Compound	System	Theory	Remark	Result
a-InGaZnO$_4$ (low density, 4.75 g/cc)	Zn atom (bonded to 4 O at 1.90 to 2.01 Å), defect-free, melt-quenched sample 8	r²SCAN with semicore states	such values missed their lab check; a learned potential made the glass	quadrupole coupling C_Q of ⁶⁷Zn -12.2 MHz
amorphous InZnO_x (In/Zn = 1/2)	Zn atom (bonded to 4 O; 3.97 Å from the defect) at interstitial H (charge +1; as a hydroxyl; nearest metals Zn at 2.4 Å, Zn at 2.6 Å, Zn at 2.6 Å, In at 2.7 Å and Zn at 2.8 Å)	LAK on r²SCAN geometries	such values missed their lab check; a learned potential made the glass	quadrupole coupling C_Q of ⁶⁷Zn 21.3 MHz
amorphous InZnO_x (In/Zn = 1/3)	Zn atom (bonded to 3 O and 1 H; to 4 O without the defect; 1.80 Å from the defect) at interstitial H (charge -1; as H on metal; nearest metals Zn at 1.6 Å, Zn at 1.8 Å, Zn at 1.8 Å, Zn at 2.5 Å and Zn at 3.3 Å)	HSE06 on r²SCAN geometries	such values missed their lab check; a learned potential made the glass; usually not the lowest form at this charge	quadrupole coupling C_Q of ⁶⁷Zn 32.3 MHz
amorphous indium gallium zinc oxide with an atomic ratio of In:Ga:Zn = 1:3:6	Zn atom (bonded to 4 O at 1.93 to 2.22 Å), defect-free, melt-quenched sample 4	LAK on r²SCAN geometries	such values missed their lab check; a learned potential made the glass	quadrupole coupling C_Q of ⁶⁷Zn 37.4 MHz
amorphous indium gallium zinc oxide with an atomic ratio of In:Ga:Zn = 1:1:4	Zn atom (bonded to 4 O; 3.64 Å from the defect) at an O vacancy holding two H (charge +2; as one H on metal and a hydroxyl; the missing O was bonded to 2 Ga and 1 Zn; nearest metals Ga at 1.8 Å, Zn at 1.9 Å, Ga at 2.0 Å, Ga at 3.2 Å and Ga at 3.4 Å)	DFT-r2SCAN	such values missed their lab check; a learned potential made the glass	quadrupole coupling C_Q of ⁶⁷Zn -18.3 MHz; field-gradient asymmetry η 0.45
amorphous In-Ga-Zn oxide (In:Ga:Zn = 1:1:2)	Zn atom (bonded to 4 O; 3.86 Å from the defect) at an O vacancy holding one H (charge +1; as H on metal; the missing O was bonded to 1 In and 2 Zn; nearest metals Zn at 1.8 Å, Zn at 1.9 Å, In at 2.8 Å, Zn at 2.8 Å and Zn at 3.3 Å)	LAK on r²SCAN geometries	such values missed their lab check; a learned potential made the glass	quadrupole coupling C_Q of ⁶⁷Zn -21.1 MHz
amorphous Ga-Zn oxide (Ga:Zn = 1:5)	Zn atom (bonded to 4 O; 3.97 Å from the defect) at an O vacancy holding two H (charge 0; as two H on metals; the missing O was bonded to 4 Zn; nearest metals Zn at 1.7 Å, Zn at 1.8 Å, Zn at 2.8 Å, Zn at 2.9 Å and Zn at 3.7 Å)	HSE06 on r²SCAN geometries	such values missed their lab check; a learned potential made the glass	quadrupole coupling C_Q of ⁶⁷Zn 8.6 MHz